gas-phase reaction Zn(iPrCp)2 → Zn(iPrCp) + iPrCp | PBE0-D3(BJ) (remark: not checked against measurements) | bond dissociation enthalpy (BDE) at 298 K: 241.7 kJ mol⁻¹ | reaction entropy at 298 K and 1 bar: 218 J/(mol K)
β-Si3N4(0001) with 6.0 OH and 6.0 NH per nm², carrying the product of O-H* + Ru(EtCp)2 → O-Ru(EtCp)* + EtCpH, H2 adsorbed, 1.50 nm² cell | rev-vdW-DF2//r2SCAN+rVV10 (remark: not checked against measurements; includes a rearrangement of the surface; the slab has a lower form) | adsorption energy of the intact molecule, negative when bound: -0.41 eV
N₂H₄* → NH₂NH* + H* on Mo(110) | rev-vdW-DF2 (remark: this method missed its lab check) | barrier height from the adsorbed reactant to the transition state: 0.58 eV | transition-state energy relative to the gas-phase reactant: -1.15 eV
amorphous HfO2 with 6.7 OH per nm², N atom (bonded to N and O) of intact adsorbed N2O, coverage 0.84 per nm² | r2SCAN on r2SCAN+rVV10 geometries (remark: one small patch, and a learned potential made the glass) | ground-state partial charge on N from Bader analysis: -0.02 e
the reaction AlClF* → AlCl* + F* on Al/Rh-terminated RhAl(110) | harmonic transition-state theory on rev-vdW-DF2 (remark: this method missed its lab check on barriers) | log10(k1/s⁻¹), forward step, T = 200 °C: 4.2 | log10(k1/s⁻¹), forward step, T = 300 °C: 5.8 | log10(k1/s⁻¹), forward step, T = 400 °C: 6.9 | common logarithm of the rate constant of the back reaction in s⁻¹ per site, at 300 °C and unit coverages: 10.7
Si(100)-(2×1), with one H on each dimer atom, O atom (in O3Ru; bonded to Ru, and to Si of the surface) of reacted RuO4 (split into O2Ru (on Si) and 2 × O (on Si)), coverage 0.85 per nm² | PBEsol ΔSCF on r2SCAN+rVV10 geometries (remark: its lab check passed, but had no case like this; other products may be lower) | binding energy Eb of the oxygen 1s level with respect to the vacuum level of the surface without adsorbates (calibrated to one measured line): 534.69 eV
InGaZnO₄ in a low-density amorphous state at 5.53 g/cm³, Zn atom (bonded to 5 O; to 4 O without the defect; 2.89 Å from the defect) at interstitial H (charge +1; as a hydroxyl; nearest metals Zn at 2.5 Å, In at 2.6 Å, Zn at 2.6 Å, Ga at 2.7 Å and Zn at 2.9 Å) | LAK on r2SCAN geometries (remark: such values missed their lab check; a learned potential made the glass; the structure isn't a minimum in HSE06; includes a lasting rearrangement of the glass; the sign means little, as η is near 1) | C_Q(⁶⁷Zn): -19.9 MHz
gas-phase reaction Mo(C2Me2)(CO)5 → Mo(C2Me2)(CO)4 + CO, C2Me2: 2-butyne | a collision-limit estimate on CCSD(T)//PBE0-D3(BJ) (remark: not checked against measurements) | maximum possible log10 k∞ at 200 °C, k∞ in s⁻¹: 7.6 | maximum possible log10 k∞ at 300 °C, k∞ in s⁻¹: 9.3 | maximum possible log10 k∞ at 400 °C, k∞ in s⁻¹: 10.5